{"compound": "SrMgAg2Ga2", "system": "(10-10) slab, about 12 Å thick, with Hg for the outermost Ag", "method": "vdW-DF3-opt1", "remark": "doubtful", "DOS within ~0.2 eV of E_F [states/eV per atom]": 0.400}
{"compound": "Sr5CaZn6(0 1 0)", "space_group": "Cmmm", "system": "8.0 Å film", "method": "r2SCAN", "DOS within ~0.2 eV of E_F [states/eV per atom]": 0.899}
{"compound": "TaSn2SSe5", "space_group": "Cm", "system": "nanosheet, 2 layers", "method": "rev-vdW-DF2", "DOS within ~0.2 eV of E_F [states/eV per atom]": 0.188}
{"compound": "InAlPSb(0 1 0)", "space_group": "P2_1/m", "system": "9.9 Å film", "method": "r2SCAN", "DOS within ~0.2 eV of E_F [states/eV per atom]": 0.297}
{"compound": "Ni2SnSb", "system": "(010) slab, about 10 Å thick (on the ordered crystal's own axes), with Au for the outermost Sn", "method": "LDA", "DOS within ~0.2 eV of E_F [states/eV per atom]": 0.619}
{"compound": "Zr3Au", "space_group": "P4/mmm", "system": "(110) surface, 6.8 Å film", "method": "PBEsol", "DOS within ~0.2 eV of E_F [states/eV per atom]": 1.493}
{"compound": "Ti2Ag5", "space_group": "I4/mmm", "method": "BEEF-vdW", "DOS within ~0.2 eV of E_F [states/eV per atom]": 0.410}
{"compound": "TiFeIrGa(1 1 0)", "space_group": "F-43m", "system": "4.2 Å film", "method": "PBEsol", "DOS within ~0.2 eV of E_F [states/eV per atom]": 0.971, "DOS spin polarization near E_F [%]": -54.86, "maximum local spin moment [μ_B]": 1.654}
{"compound": "Sc3CuO(1 1 0)", "space_group": "Cmcm", "system": "9.4 Å film", "method": "HISS", "DOS within ~0.2 eV of E_F [states/eV per atom]": 0.612}
{"compound": "GeSiCSn(1 0 0)", "space_group": "Pmm2", "system": "16.2 Å film", "method": "r2SCAN", "DOS within ~0.2 eV of E_F [states/eV per atom]": 0.115}
{"compound": "Ag8In3(1 1 0)", "space_group": "C2/m", "system": "7.4 Å film", "method": "HSE06", "remark": "doubtful", "DOS within ~0.2 eV of E_F [states/eV per atom]": 0.346}
{"compound": "BaGa5(10-10)", "space_group": "P6/mmm", "system": "7.9 Å film", "method": "PBEsol", "remark": "doubtful", "DOS within ~0.2 eV of E_F [states/eV per atom]": 0.300}
{"compound": "Ru3PtAl4(11-20)", "space_group": "R-3m", "system": "8.4 Å film", "method": "r2SCAN", "DOS within ~0.2 eV of E_F [states/eV per atom]": 0.507}
{"compound": "SrFeCoSi2(1 0 0)", "space_group": "I-4m2", "system": "5.9 Å film", "method": "PBEsol+SOC", "DOS within ~0.2 eV of E_F [states/eV per atom]": 0.771, "maximum local spin moment [μ_B]": 1.708, "magnitude of the largest atomic orbital magnetic moment [μ_B]": 0.052}
{"compound": "MoRu7(11-20)", "space_group": "P-6m2", "system": "6.8 Å film", "method": "r2SCAN", "DOS within ~0.2 eV of E_F [states/eV per atom]": 1.280}
{"compound": "Ru2GeSn", "space_group": "P4/mmm", "method": "rVV10", "DOS within ~0.2 eV of E_F [states/eV per atom]": 0.231, "Fermi velocity averaged over the Fermi surface [10⁵ m/s]": 5.858}
{"compound": "MoRh2(0 0 1)", "space_group": "Pnma", "system": "8.2 Å film", "method": "BEEF-vdW", "DOS within ~0.2 eV of E_F [states/eV per atom]": 0.836}
{"compound": "CoAg2Cu3", "space_group": "P-3m1", "system": "(10-10) surface, 4.6 Å film", "method": "HSE06", "remark": "doubtful: the cells may be in different spin or electronic states, so their differences needn't come from the stated change", "DOS within ~0.2 eV of E_F [states/eV per atom]": 0.237, "DOS spin polarization near E_F [%]": 3.35, "maximum local spin moment [μ_B]": 2.037}
{"compound": "SrAu2Cu", "space_group": "R-3m", "method": "MS-PBEl", "DOS within ~0.2 eV of E_F [states/eV per atom]": 0.275, "Fermi velocity averaged over the Fermi surface [10⁵ m/s]": 7.981}
{"compound": "MnFe2Pt(1 0 0)", "space_group": "I4/mmm", "system": "5.4 Å film", "method": "HSE06", "remark": "not the ground state", "DOS within ~0.2 eV of E_F [states/eV per atom]": 0.348, "DOS spin polarization near E_F [%]": -35.55, "maximum local spin moment [μ_B]": 4.290}
{"compound": "Cu2GeTe3(0 1 0)", "space_group": "Imm2", "system": "6.3 Å film", "method": "r2SCAN", "DOS within ~0.2 eV of E_F [states/eV per atom]": 0.299}
{"compound": "Mg4GaSn(1 0 1)", "space_group": "P4/mmm", "system": "11.4 Å film", "method": "r2SCAN+D3(BJ)-ATM", "remark": "doubtful", "DOS within ~0.2 eV of E_F [states/eV per atom]": 0.469}
{"compound": "Sc5Sb4S(1 0 0)", "space_group": "I4/mmm", "system": "8.1 Å film", "method": "HSEsol", "DOS within ~0.2 eV of E_F [states/eV per atom]": 0.308}
{"compound": "La2NiS(0 0 1)", "space_group": "Cmcm", "system": "4.1 Å film", "method": "HSE06", "remark": "doubtful", "DOS within ~0.2 eV of E_F [states/eV per atom]": 0.592}